DFT results

With r2SCAN, we obtain for tetragonal Ca$_{2}$PdH$_{4}$ in I4/mmm, tetragonal an elastic constant C$_{13}$ of 27.13 GPa, an elastic constant C$_{33}$ of 102.2 GPa, an elastic constant C$_{44}$ of 22.07 GPa, a Voigt-Reuss-Hill Poisson ratio ν$_{VRH}$ of 0.253, an isotropic aggregate V$_{P}$ of 4.982 km s⁻¹ and a transverse wave speed c$_{T}$ in a polycrystalline solid of 2.866 km s⁻¹. With r2SCAN, we obtain for hexagonal PdNi$_{5}$ in P$\bar{6}$2m, hexagonal an elastic constant C$_{13}$ of 123.4 GPa, an elastic constant C$_{33}$ of 334.4 GPa, an elastic constant C$_{44}$ of 51.14 GPa, a highest spin magnetic moment among all atomic sites of 0.805 μB, a Voigt-Reuss-Hill Poisson ratio ν$_{VRH}$ of 0.340 and an isotropic aggregate V$_{P}$ of 5.536 km s⁻¹. Calculations on WFeIr2 in P4/mmm with r2SCAN yield an elastic constant C$_{13}$ of 246.3 GPa, an elastic constant C$_{33}$ of 588.0 GPa, an elastic constant C$_{44}$ of 257.9 GPa, a Voigt-Reuss-Hill Poisson ratio ν$_{VRH}$ of 0.243, an isotropic aggregate V$_{P}$ of 5.843 km s⁻¹ and a transverse wave speed c$_{T}$ in a polycrystalline solid of 3.404 km s⁻¹. With LDA, we obtain for SnPd2Cu in P4/mmm an elastic constant C$_{13}$ of 159.5 GPa, an elastic constant C$_{33}$ of 241.2 GPa, an elastic constant C$_{44}$ of 68.59 GPa, a Voigt-Reuss-Hill Poisson ratio ν$_{VRH}$ of 0.359, an isotropic aggregate V$_{P}$ of 4.806 km s⁻¹ and a transverse wave speed c$_{T}$ in a polycrystalline solid of 2.252 km s⁻¹. Calculations on tetragonal MgFeRh$_{4}$Al$_{2}$ in P4/mmm, tetragonal with r2SCAN yield an elastic constant C$_{13}$ of 123.2 GPa, an elastic constant C$_{33}$ of 325.5 GPa, an elastic constant C$_{44}$ of 116.0 GPa, a highest spin magnetic moment among all atomic sites of 3.439 μB, a Voigt-Reuss-Hill Poisson ratio ν$_{VRH}$ of 0.260 and an isotropic aggregate V$_{P}$ of 6.370 km s⁻¹. Calculations on BeCdSe2 in I-42d with PBEsol yield an elastic constant C$_{13}$ of 51.37 GPa, an elastic constant C$_{33}$ of 79.84 GPa, an elastic constant C$_{44}$ of 38.41 GPa, a Voigt-Reuss-Hill Poisson ratio ν$_{VRH}$ of 0.303, an isotropic aggregate V$_{P}$ of 4.402 km s⁻¹ and a transverse wave speed c$_{T}$ in a polycrystalline solid of 2.339 km s⁻¹. Calculations on tetragonal TiMnIrPd in P4$_{2}$/mmc, tetragonal with r2SCAN yield an elastic constant C$_{13}$ of 169.2 GPa, an elastic constant C$_{33}$ of 278.4 GPa, an elastic constant C$_{44}$ of 106.8 GPa, a highest spin magnetic moment among all atomic sites of 3.935 μB, a Voigt-Reuss-Hill Poisson ratio ν$_{VRH}$ of 0.311 and an isotropic aggregate V$_{P}$ of 5.191 km s⁻¹. Calculations on tetragonal MnFe$_{3}$In$_{4}$ in P4/mmm, tetragonal with LDA (remark: doubtful: it relaxed to a cell whose proportions differ from the given one's by over 8%) yield an elastic constant C$_{13}$ of 98.18 GPa, an elastic constant C$_{33}$ of 100.2 GPa, an elastic constant C$_{44}$ of 99.84 GPa, a highest spin magnetic moment among all atomic sites of 2.688 μB, a MAE per atom (> 0 for easy axis) of -0.008 meV atom⁻¹ and a MAE per unit volume (positive for easy-axis anisotropy) of -0.083 MJ/m³. With r2SCAN, we obtain for tetragonal Ba$_{2}$AlO$_{3}$Br in P4/nmm, tetragonal an elastic constant C$_{13}$ of 18.75 GPa, an elastic constant C$_{33}$ of 28.71 GPa, an elastic constant C$_{44}$ of 19.87 GPa, a Voigt-Reuss-Hill Poisson ratio ν$_{VRH}$ of 0.209, an isotropic aggregate V$_{P}$ of 3.779 km s⁻¹ and a transverse wave speed c$_{T}$ in a polycrystalline solid of 2.291 km s⁻¹. With PBEsol, we obtain for TaCo in P4/mmm an elastic constant C$_{13}$ of 202.9 GPa, an elastic constant C$_{33}$ of 346.6 GPa, an elastic constant C$_{44}$ of 94.27 GPa, a Voigt-Reuss-Hill Poisson ratio ν$_{VRH}$ of 0.383, an isotropic aggregate V$_{P}$ of 4.729 km s⁻¹ and a transverse wave speed c$_{T}$ in a polycrystalline solid of 2.059 km s⁻¹. Calculations on Ti2GaC in R3m with HSE06 yield an elastic constant C$_{13}$ of 60.78 GPa, an elastic constant C$_{33}$ of 307.0 GPa, an elastic constant C$_{44}$ of 105.9 GPa, a Voigt-Reuss-Hill Poisson ratio ν$_{VRH}$ of 0.186, an isotropic aggregate V$_{P}$ of 7.621 km s⁻¹ and a transverse wave speed c$_{T}$ in a polycrystalline solid of 4.732 km s⁻¹. With HSE06, we obtain for tetragonal CdTiGa$_{2}$ in P4/mmm, tetragonal an elastic constant C$_{13}$ of 59.48 GPa, an elastic constant C$_{33}$ of 191.5 GPa, an elastic constant C$_{44}$ of 41.66 GPa, a Voigt-Reuss-Hill Poisson ratio ν$_{VRH}$ of 0.275, an isotropic aggregate V$_{P}$ of 4.843 km s⁻¹ and a transverse wave speed c$_{T}$ in a polycrystalline solid of 2.700 km s⁻¹. Calculations on rhombohedral ordered Mg$_{0.8}$Zn$_{0.2}$S in R$\bar{3}$m, rhombohedral with PBEsol yield an elastic constant C$_{13}$ of 46.02 GPa, an elastic constant C$_{33}$ of 155.9 GPa, an elastic constant C$_{44}$ of 50.44 GPa, a median energy of optical excitations of 6.145 eV, a Voigt-Reuss-Hill Poisson ratio ν$_{VRH}$ of 0.241 and an isotropic aggregate V$_{P}$ of 6.946 km s⁻¹. Calculations on Sr2MgSe3 in P-3m1 (on the lattice of Sr2MgS3) with r2SCAN yield an elastic constant C$_{13}$ of 64.99 GPa, an elastic constant C$_{33}$ of 124.2 GPa, an elastic constant C$_{44}$ of 57.68 GPa, a Voigt-Reuss-Hill Poisson ratio ν$_{VRH}$ of 0.295, an isotropic aggregate V$_{P}$ of 5.183 km s⁻¹ and a transverse wave speed c$_{T}$ in a polycrystalline solid of 2.795 km s⁻¹. With PBEsol+D3(BJ), we obtain for CaAg2 in P6/mmm (remark: doubtful: it relaxed to a cell whose proportions differ from the given one's by over 8%) an elastic constant C$_{13}$ of 36.35 GPa, an elastic constant C$_{33}$ of 59.17 GPa, an elastic constant C$_{44}$ of 24.22 GPa, a Voigt-Reuss-Hill Poisson ratio ν$_{VRH}$ of 0.318, an isotropic aggregate V$_{P}$ of 3.730 km s⁻¹ and a transverse wave speed c$_{T}$ in a polycrystalline solid of 1.926 km s⁻¹. With LDA, we obtain for tetragonal VPd$_{5}$As in P4/mmm, tetragonal an elastic constant C$_{13}$ of 172.7 GPa, an elastic constant C$_{33}$ of 252.6 GPa, an elastic constant C$_{44}$ of 83.49 GPa, a highest spin magnetic moment among all atomic sites of 1.452 μB, a MAE per atom (> 0 for easy axis) of 0.051 meV atom⁻¹ and a MAE per unit volume (positive for easy-axis anisotropy) of 0.555 MJ/m³.